Computed values

germanium, Al_Ge–N_Ge center, at the measured lattice, charge -1, spin 1/2, about Cs symmetry, nucleus: Ge with 4 Ge at 2.45 Å, 6.22 Å from the atom with the most spin / HSE06 (remark: this charge is never the stable one; the isotropic part lacks core polarization) / isotropic component of the germanium-73 hyperfine tensor -10.3 MHz / b(⁷³Ge) (hyperfine tensor with A∥ = a + 2b) -0.93 MHz
indium phosphide, Cd_In–H_i center, charge 0, C3v symmetry, atom: the defect's H, with 1 P and 1 Cd as neighbours / r2SCAN / P–H–Cd bond angle 180 °
a single Al adatom at a B step (with a triangular microfacet) of Rh(111) / PBEsol (remark: the same calculation in r2SCAN+rVV10 missed its lab check on barriers) / upper-terrace diffusion barrier (hopping) 0.192 eV / hop barrier for an adatom attached at the step's foot, moving along the step 0.329 eV / energy barrier for an adatom at the upper step edge to hop down to the lower terrace 0.594 eV / additional step-edge barrier for hopping down, taken as descent saddle energy minus terrace saddle energy 0.473 eV / step-descent barrier by exchange, from the upper step edge 0.410 eV / Ehrlich-Schwoebel (ES) barrier, exchange mechanism, as descent saddle minus terrace saddle 0.289 eV
extra La atom in low-density amorphous SiO2, charge state +2, EF at midgap, averaged over the lowest-energy site of each cell / PBEsol on r2SCAN geometries (remark: not checked against measurements; the glass is a bond-switching model) / dissolution energy relative to bulk La 0.36 eV / incorporation energy relative to an isolated La atom -4.39 eV
ZrSiO4 (I41/amd), Be on Zr's site / DD-RSH-CAM / (+2/+3) CTL above the VBM 1.50 eV / (+2/+3) CTL below the CBM 6.50 eV / (0/+2) CTL above the VBM 2.15 eV / (0/+2) CTL below the CBM 5.85 eV
amorphous InGaZnO_x (In/Ga/Zn molar ratio 1/1/4), O atom (bonded to 1 In and 2 Zn; to 1 In and 3 Zn without the defect; 2.88 Å from the defect) at an O vacancy holding one H (charge -1; as H on metal; the missing O was bonded to 1 In and 3 Zn; nearest metals Zn at 1.7 Å, Zn at 1.9 Å, Zn at 2.0 Å, In at 2.4 Å and Zn at 3.6 Å) / r2SCAN (remark: such values missed their lab check; a learned potential made the glass; it may ionize in a larger cell; metals trap two of the electrons, and in HSE06 such forms are almost never as stable as charge +1; includes a lasting rearrangement of the glass; the sign means little, as η is near 1) / nuclear quadrupole coupling constant C_Q of ¹⁷O 5.32 MHz / asymmetry parameter of the nuclear quadrupole interaction 0.92
gallium phosphide, Hf_Ga, charge 0, spin 1/2, about D2 symmetry, nucleus: P with 4 Ga at 2.35 to 2.36 Å, 5.99 Å from the atom with the most spin, mean of 4 alike / HSE06 (remark: the isotropic part lacks core polarization) / ³¹P isotropic hyperfine interaction a_iso 15.0 MHz / b(³¹P) (A∥ = a + 2b) 1.52 MHz
zinc blende ZnS, Ag_Zn, overall spin moment 2 μB when the defect charge is +1, 1 μB when it is 0 / r2SCAN + one-dimensional multiphonon theory with HSE06 coupling (remark: one charge would lose its carrier to a band; the carrier changes its orbital on the way; depends on the cell's size; such values missed their lab check badly, and real capture can be far faster) / direct multiphonon hole capture cross-section at 300 K, charge state 0 3e-15 cm²
OH⁻-induced splitting of the Ge–O bond in a water-solvated germanium silicate cluster (GeF3-OSi(OH)3), plus 3 explicit H2O, etchant conc. 1 M, proceeding associatively / PBE0-D3(BJ)/SMD//B3LYP-D4 (remark: this method missed its lab check; the change with temperature is unreliable) / common logarithm of the transition-state theory (TST) rate per bond per second in 1 molar etchant at 80 °C 6.7
ScF3(100) at its sixfold site, reaction ScI3* → Sc vacancy + ScI3(g) at a top Sc atom (originally bonded to 6 F), 1.62 nm² cell / rev-vdW-DF2//r2SCAN+rVV10 (remark: not checked against measurements; a state may be metastable; includes a rearrangement of the surface; the vacancy's form may be peculiar to r2SCAN+rVV10) / energy cost of releasing the etch product from the surface into the gas phase 3.64 eV
4H-silicon carbide, B_C–Mg_Si center, lowest-energy configuration for each charge state / DD-r2SCAN (remark: not checked against measurements) / lowest principal value of the force dipole tensor at defect charge q = -2, Fermi level at the top of the valence band (positive when it dilates the crystal) 15.5 eV / intermediate principal value of the elastic dipole tensor (positive = expansive) for charge state -2, Fermi level at the VBM 19.9 eV / most positive principal value of the elastic dipole tensor for charge state -2, Fermi level pinned at the VBM (positive for an expansive defect) 19.9 eV
adsorbate-free m-WO3(001), etch step Br2(g) → Br (on 1 O) + Br (on 1 W) (Br2 breaking its Br-Br bond), 1.08 nm² surface cell / RPBE//r2SCAN+rVV10 (remark: not checked against measurements) / reactant adsorption energy before reaction (negative means binding) 0.26 eV / ΔE_rxn (separated reactants → product) 2.03 eV